First-principles data

When a neutral selenium antisite on the tellurium site in ordered ZnSe₀.₇₅Te₀.₂₅ (I4̄2m, #121) (supercell size: 32 atoms, reference: pure elements) is calculated with HSE06 (remark: doubtful: it includes the strain energy of another functional's geometry), the defect formation energy is -0.62 eV.

We ran PBEsol on a neutral rhodium antisite on the gallium site (next to 3 Pd, 2 Rh and 6 Ti) in Ti₂RhPdGa₂ (P6̄m2, #187) (supercell size: 36 atoms, reference: pure elements) and found that its defect formation energy is 0.43 eV.

When a neutral molybdenum antisite on the cobalt site (site 2 of 2) in Mo₂Ru₃Co₃ (Amm2, #38) (supercell size: 32 atoms, reference: pure elements) is calculated with HSE06 (remark: doubtful: it includes the strain energy of another functional's geometry), the defect formation energy is -0.06 eV.

When a neutral titanium self-interstitial in TiMo₃Te₈ (P6̄m2, #187) (supercell size: 36 atoms, reference: pure elements) is calculated with mBEEF (remark: doubtful: it includes the strain energy of another functional's geometry), the defect formation energy is 0.98 eV.